First-principles data

| crystal | space group | system | theory | remark | result |
|---|---|---|---|---|---|
| aqueous Si-N scission with HF₂⁻ as the etching species (Si(CH₃)(OH)₂-NHSiH₃ cluster for SiCN) | - | with 3 extra explicit water molecules and 1 M etchant, via an associative route | r²SCAN-D4/SMD//B3LYP-D4 | this method missed its lab check | Gibbs energy of the reactant complex relative to the separated reactants (25 °C) 7.9 kJ/mol; Gibbs energy of the first transition state relative to the separated reactants (Si-F forms, 25 °C) 56.8 kJ/mol; Gibbs energy of the intermediate relative to the separated reactants (adduct, 25 °C) 7.7 kJ/mol; Gibbs energy of the product complex relative to the separated reactants (25 °C) -33.4 kJ/mol |
| cubic indium(III) oxide | - | V_O-Hᵢ, total spin moment of 1 μB in the +2 charge state and 0 μB in the +1 charge state, with a metastable structure in the +1 charge state | HISS | one charge is never the lowest (negative U); the pair isn't bound at some charges | mass-weighted displacement ΔQ between the charge states (+2/+1) 3.36 amu^½ Å; largest displacement of an atom between the charge states (+2/+1) 0.19 Å |
| Ba-alloyed SrHfO₃ perovskite with 4 Ba on the Sr sublattice per 8 formula units | - | one quasi-random cell, stress-free, space group Pmm2 | r²SCAN+rVV10 | not checked against measurements | calculated band gap 4.41 eV |
| low-density a-InGaZnO₄ model with ρ = 4.75 g·cm⁻³ | - | Ga atom (bonded to 4 O; 3.69 Å from the defect) at an O vacancy holding two H (charge 0; as two H on metals; the missing O was bonded to 2 In and 1 Zn; nearest metals In at 2.1 Å, In at 2.5 Å, Zn at 2.5 Å, Zn at 2.6 Å and Zn at 3.7 Å) | LAK on r²SCAN geometries | such values missed their lab check; a learned potential made the glass | quadrupole coupling C_Q of ⁷¹Ga 10.0 MHz |
| gaseous Sb(CF3)2⁻ | - | singlet, anion of: bis(trifluoromethyl)antimony | ωB97X-D3(BJ) | - | Hirshfeld charge on the Sb atom -0.30 e; Hirshfeld charge on each trifluoromethyl ligand -0.35 e |
| pristine Co(0001) | - | surface Co atom (bonded to 9 Co, and to F of the adsorbate; level with the adsorbate-free surface's top heavy atom; one of 6 alike) beside reacted NF3 (split into N (on Co) and 3 × F (on Co)), surface coverage 1.19 nm⁻² | RPBE ΔSCF on r²SCAN+rVV10 geometries | its lab check passed, but had no case like this; its calibration, in a metal, may not carry over; other products may be lower; about the mean of a spin-split line | core-level Co 2p3/2 binding energy (from the Fermi level, calibrated to one measured line) 778.13 eV |
| gas-phase bond cleavage in PCl₂⁻ yielding PCl + Cl⁻ | - | - | ωB97M-V//ωB97X-D3(BJ) | not checked against measurements | dissociation energy at 0 K 1.44 eV |
| amorphous Ga-Zn oxide (Ga:Zn = 5:1) | - | Ga atom (bonded to 5 O; 3.82 Å from the defect) at an O vacancy holding one H (charge +1; as H on metal; the missing O was bonded to 3 Ga; nearest metals Ga at 1.7 Å, Ga at 1.8 Å, Ga at 2.2 Å, Ga at 3.5 Å and Ga at 3.5 Å) | r2SCAN | such values missed their lab check; a learned potential made the glass | quadrupole coupling C_Q of ⁷¹Ga 28.2 MHz; field-gradient asymmetry η 0.26 |
| IrAl | Pm3̄m | randomly distributed Al vacancies, defect-to-lattice-site ratio 11.8:100, corresponding to 24% of the aluminum positions | PBEsol | - | density 14.1 g/cm³; volume change from the perfect crystal with as many sites (uncertain by 0.5 points or more) -6.2 % |
| Cu | Fm-3m | Ru on Cu's site at the intrinsic stacking fault on (111) | r2SCAN | - | Bader charge of Ru (on the site nearest the fault plane) -0.24 e; distance from Ru to its nearest atom (on the site nearest the fault plane) 2.554 Å; Bader charge of Ru (far from the fault) -0.24 e; distance from Ru to its nearest atom (far from the fault) 2.556 Å; relaxation volume (far from the fault) 3.0 Å³ |
| W5Si3 | I4/mcm | Si on W's site, the 16k W site | r2SCAN | - | relaxation volume (192-site supercell) 0.3 Å³; distance from the defect atom to the nearest Si atom 2.40 Å; displacement of the Si defect atom from the center of its site 0.42 Å; Bader charge of the Si defect atom -0.07 e |
| the gas-phase reaction AlH2(OSiMe3) → AlH2 + OSiMe3 | - | - | CCSD(T)//PBE0-D3(BJ) | not checked against measurements | bond dissociation enthalpy at 298 K 570.7 kJ/mol |
| the reaction AlH2* → AlH* + H* on Al-terminated Al3Ta(110) | - | - | optB88-vdW//rev-vdW-DF2 | this method puts whole depositions too far uphill | reaction energy (each species adsorbed separately) 0.63 eV |
| gas-phase dissociation Rh(EtCp)(CO)2 → Rh(EtCp)(CO) + CO | - | - | ωB97M-V//ωB97X-D3(BJ) | not checked against measurements; far from the other functionals; a ground state's spin is unsure | bond dissociation energy at 0 K 2.10 eV |
| bare RuAl(110) surface | - | O atom (bonded to Mo, and to Al and Ru of the surface) of intact adsorbed MoO2Cl2, surface coverage 1.00 nm⁻² | RPBE ΔSCF on r²SCAN+rVV10 geometries | not checked against measurements; partly dissociated, with a bond stretched by over 18%; at best metastable, as a reacted form is lower | core-level O 1s binding-energy shift (relative to O bonded to Mo in gaseous MoO2Cl2, after adding the adsorbate-free surface's work function) -3.49 eV |
| 4H-SiC | P63mc | Pd on Si's site, on the 2b site with 4 C neighbours at a mean 1.89 Å | r²SCAN with HSE06 band edges | such peaks were too low in GaN | emission peak if radiative (hole capture at charge -1) 1.45 eV |
| the reaction 3 NiCp(NO)(g) + SiCl4(g) + 7/2 H2(g) → Ni3Si(s) + 3 CpH(g) + 3 NO(g) + 4 HCl(g) | - | - | ωB97M(2) with measured sublimation enthalpies and rev-vdW-DF2's formation energy of the solid | the same calculation in ωB97M-V missed its lab check | reaction enthalpy at 298 K 4.93 eV |
| COH(a) → CO(a) + H(a) on CoAl(110)-Al/Co | - | - | harmonic transition-state theory on optB88-vdW//rev-vdW-DF2 | the same calculation in rev-vdW-DF2 missed its lab check on barriers | log10 of the forward rate constant in s⁻¹ (200 °C) 5.2; log10 of the forward rate constant in s⁻¹ (300 °C) 6.6; log10 of the forward rate constant in s⁻¹ (400 °C) 7.6; log10 of the backward rate constant in s⁻¹ (300 °C, per site at unit coverages) -6.7 |
| amorphous SiO2 with 4.1 OH per nm² | - | Si atom (in C3H8ClOSi; bonded to O, C and Cl, and to O of the surface) of the adsorbed product of the step O-Si(nPr)Cl2* + H2O → O-Si(nPr)Cl(OH)* + HCl (earlier: Si(nPr)Cl3 binds at O-H and loses Cl as HCl), coverage 0.69 per nm² | r²SCAN ΔSCF on r²SCAN+rVV10 geometries | not checked against measurements; one small patch, and a learned potential made the glass; the surface is metastable, as it has a lower form; the product may have lower forms | core-level Si 2p3/2 binding-energy shift (relative to Si bonded to C and 3 Cl in gaseous Si(nPr)Cl3) -0.82 eV; initial-state part of the Si 2p3/2 shift (relative to Si bonded to C and 3 Cl in gaseous Si(nPr)Cl3) -0.60 eV; final-state (screening) part of the Si 2p3/2 shift (relative to Si bonded to C and 3 Cl in gaseous Si(nPr)Cl3) -0.22 eV |
| bilayer of WSSe (Se-W-S from the bottom) on WSe2 midway between AbA BcB and AbA CaC stacking | - | stacking order: bottom → top, anions: uppercase, in-plane lattices: strained to match | rev-vdW-DF2 | not checked against measurements | electrostatic potential step (vacuum above minus below) -710.5 mV |
| reaction of Si₂H₆* with Cl* to form SiH₃SiH₂* and HCl* on Si-terminated C49-TiSi₂(021) (cell with a < c < b) | - | - | RPBE//rev-vdW-DF2 | not checked against measurements | reaction energy (each species adsorbed separately) 0.40 eV |
| hydroxylated wz-ZnO(0001) (5.6 μ-OH nm⁻²) | - | surface O atom (bonded to H and 2 Zn; accepting an H bond from O; 0.2 Å above the adsorbate-free surface's top heavy atom) beside the adsorbed product of the step O-InMe2* + H2O → O-InMe(OH)* + CH4 (earlier: InMe3 binds at O-H and loses Me as CH4), surface coverage 0.92 nm⁻² | r²SCAN on r²SCAN+rVV10 geometries | the slab has an unscreened polarization field; the product may have lower forms | Bader charge of O (ground state) -1.26 e; Bader charge of O (with the core hole, counting its charge) -0.82 e |
| gas-phase reaction Ag(hfac)(C2Me2) → Ag(hfac) + butyne | - | C2Me2: 2-butyne, butyne: 2-butyne, hfac: hexafluoroacetylacetonato | r²SCAN-D4//PBE0-D3(BJ) | not checked against measurements | bond dissociation enthalpy at 298 K 136.8 kJ/mol |
| GaF₃(011̄2) with one added GaF₃ unit | - | reaction GaCl* + 2 F* → GaF2Cl(g) at the added Ga atom (originally bonded to 6 F), A = 2.01 nm² per surface cell | r²SCAN+rVV10 | not checked against measurements | desorption energy of the etch product 2.89 eV |